HSE06 gives hexagonal Hf3Zr (P-6m2) a minimum optical phonon frequency ω_min at the Γ point (imaginary modes negative) of 65.49 cm-1. optB86b-vdW predicts that Sr2CaPd3Si6 (C2/m) (remark: doubtful: it includes the strain energy of another functional's geometry) has a ΔHf of -0.59 eV atom⁻¹. PBEsol predicts that rhombohedral TaMoC2 (R3m) has a C13 of 238.2 GPa, a C33 of 674.3 GPa, a C44 of 200.5 GPa, a direction-averaged ωp of 5.023 eV, an intraband plasma frequency ωp (E ∥ ab) of 4.523 eV and an ωp ∥ c of 5.898 eV. OFR2 gives orthorhombic TaW (Cmme) a mean density of states in a window of roughly ±0.2 eV centred on EF of 0.689 states/eV per atom and a mean Fermi velocity ⟨vF⟩ of 5.905 10⁵ m/s. PET-OMAD-S (machine-learned potential) predicts that rhombohedral Hg5S2Se3 (R3m) (same cell size and shape as Cd5S2Se3) (remark: without LO-TO splitting) has a highest optical phonon frequency at Γ of 276 cm-1. PET-OMat-S+D3(BJ) (machine-learned potential) predicts that rhombohedral MgCd3HgS5 (R3m) has a minimum optical phonon frequency ω_min at the Γ point (imaginary modes negative) of 22.56 cm-1, a directionally averaged lattice thermal conductivity κL at 300 K of 2.658 W m-1 K-1, a κ_lat ⊥ c at 300 K of 3.470 W m-1 K-1 and an orientation-averaged phonon thermal conductivity at 300 K for isotopically pure material of 2.721 W m-1 K-1. PBEsol predicts that trigonal Hg4BiSb7 (P3m1) has a bulk modulus B0 of 39 GPa. r2SCAN gives tetragonal Zr5Ga (P4/mmm) a volume per atom of 21.9 Å^3/atom. PET-OMat-S (machine-learned potential) gives rhombohedral CdHg2ZnTe4 (R3m) a C44 of 13.54 GPa, a polycrystalline Poisson's ratio ν (Hill average) of 0.310, a longitudinal sound velocity vl (polycrystalline) of 2.921 km s⁻¹, a polycrystalline shear wave velocity of 1.531 km s⁻¹ and a Debye temperature from elastic constants of 156.0 K. PET-OMat-S (machine-learned potential) predicts that Nb2MoZn (P4/mmm) (-2.25% uniaxial strain along [110]) has an E_strain of 5.020 meV per atom and a σ (uniaxial, tension positive) of -4.155 GPa. r2SCAN predicts that trigonal Sn3Pb3Si2 (P3m1) (+1% equibiaxial strain in (0001)) has a (0001) out-of-plane strain of -0.568 %. r2SCAN predicts that C15 TaV2 (-3% strain along the [110] axis, no transverse cell relaxation) has an average nearest-neighbor distance of 2.602 Å, a minimum first-shell coordination distance d_min of V of 2.435 Å and a distance from vanadium to the furthest atom in its first coordination sphere of 2.510 Å.